Formula  System  Method  Remark  Result
4H-silicon carbide  Ag substitutional on C (AgC), 4H phase, 1×10²⁰ cm⁻³ defects on C h sites, charge state +3, without free-carrier scattering, orientationally averaged  HSE06 (partly with r2SCAN force constants) + T-matrix and Boltzmann transport  the same calculation in r2SCAN missed its lab check on dopants that give free carriers; the defect's scattering is probably a little low; from a small supercell, whose images affect the defect strongly  lattice thermal conductivity reduction at 300 K 68 %; thermal resistivity increment ΔW (300 K) 4.5 m K/kW
OSG (SiCOH) with two methyl groups per three Si atoms (modeled as Si27C18O45H54)  reaction Si-CH3 + NH3 → Si-NH2 + CH4 of one molecule with one Si-CH3 bond, for one representative 1.84 Å Si–C bond, attacked Si coordinated by 3 O and 1 C, leaving C by 3 H and 1 Si, at 109°, 111° and 113° to the breaking bond  rev-vdW-DF2 on r2SCAN+rVV10 geometries  the same calculation in r2SCAN+rVV10 missed its lab check on reaction energies; the glass is a bond-switching model  reaction energy E_rxn (w.r.t. the isolated molecule and bare glass, by-product outgassed, negative if downhill) -0.65 eV
amorphous TiO2 with 4.1 OH/nm²  bis(ethylcyclopentadienyl)ruthenium adsorbed on a full inhibitor layer of ethanol (bound by EtOH + OH* → C2H5O* + H2O; 4.1 per nm²), less one molecule per cell,, slab cell with a surface area of 1.46 nm²  transition-state theory on HSE06-D3(BJ)//r2SCAN+rVV10  not checked against measurements; one patch of a glass that a learned potential made; with estimated vibrations  E_a(molecular desorption, 250 °C) in the Arrhenius rate law 0.83 eV; decadic logarithm of the molecular desorption rate constant in s⁻¹ at 150 °C 8.4; decadic logarithm of the molecular desorption rate constant in s⁻¹ at 250 °C 10.3; decadic logarithm of the molecular desorption rate constant in s⁻¹ at 350 °C 11.5
atomic C adsorbate on the RhAl (110) facet terminated by both Al and Rh  1.3 C/nm², most stable site  rev-vdW-DF2  -  maximum host-atom displacement 0.13 Å; elastic energy of the host crystal 0.38 eV
gaseous CoCl(CO)2  name: dicarbonylchlorocobalt  binary-encounter-Bethe (BEB) theory on Hartree-Fock orbitals with an ωB97M-V threshold  not checked against measurements; Hartree-Fock's electronic state may differ from DFT's  Maxwellian electron-impact ionization rate coefficient at T_e = 2 eV 2e-16 m³/s; Maxwellian electron-impact ionization rate coefficient at T_e = 3 eV 1.7e-15 m³/s; Maxwellian electron-impact ionization rate coefficient at T_e = 5 eV 1.1e-14 m³/s; Maxwellian electron-impact ionization rate coefficient at T_e = 10 eV 6.3e-14 m³/s
amorphous indium gallium zinc oxide with an atomic ratio of In:Ga:Zn = 4:1:1  O atom (bonded to 3 In and 1 Ga; 2.79 Å from the defect) at an O vacancy (charge 0; the missing O was bonded to 4 In; nearest metals In at 1.7 Å, In at 1.9 Å, In at 2.4 Å, In at 2.7 Å and In at 3.5 Å)  DFT (r2SCAN)  not checked against measurements; a learned potential made the glass; with the core hole its sign may differ  initial-state O 1s binding energy relative to the average for oxygen in the defect-free film 0.62 eV; defect-induced initial-state shift in the O 1s binding energy of the same atom 0.29 eV
Ti(OiPr)4 adsorbed on Ru(0001), with a quarter layer of O in hcp hollows (2×2)  associative (non-dissociative) adsorption at 0.57 nm⁻²  r2SCAN+rVV10  -  surface distortion energy 0.61 eV; molecular deformation energy on adsorption 2.65 eV; adsorbate-surface interaction energy relative to the deformed fragments -5.95 eV; adsorption energy contribution from nonlocal vdW correlation -1.54 eV
single gas-phase pair of neutral F and Re atoms  lowest-lying state found, measured from the free-atom dissociation limit  scalar-relativistic MP2  not checked against measurements  V(r = 0.2 Å) 10500.6 eV; V(r = 0.3 Å) 4162.6 eV; V(r = 0.35 Å) 2762.1 eV; V(r = 0.4 Å) 1902.2 eV; V(r = 0.45 Å) 1352.1 eV; V(r = 0.5 Å) 981.1 eV
amorphous Si2N2O  reaction Si-N + H2 → Si-H + H-N of one molecule with one Si-N bond, at one 1.77 Å bond picked for a low transition state, with the attacked Si bonded to 4 N, and the leaving N to 3 Si at angles of 120° and 132° to the bond, in the product  r2SCAN+rVV10  a learned potential made the glass  Bader charge on Si at the site of attack 2.99 e; Bader charge on the leaving N atom -1.95 e; AIM charge on the attacking hydrogen atom from the reactant molecule -0.68 e; q_Bader(transferred H) 0.41 e
baddeleyite-type hafnia  Li substitutional on Hf (LiHf)  hybrid DFT (HSE06)  -  d_NN(Li–O) at q = -3 1.93 Å; displacement of Li from the lattice site in charge state -3 0.24 Å
NH2 on Cp-precovered Mo(110) (1.7 Cp/nm²)  lateral cell area: 1.75 nm²  rev-vdW-DF2  this method missed its lab check on clean surfaces  formation energy relative to NH3(g) and H2(g) -1.16 eV
FE o-phase HfO2 (Pca2_1) containing substitutional Al (12.5% of cations, filling adjacent bc cation planes in turn) and compensating O vacancies (3.12% of O sites)  unstrained Hf28Al4O62 supercell  hybrid DFT (HSE06)  not checked against measurements; the polar phase is strongly distorted  average high-frequency dielectric constant ε_∞ 4.18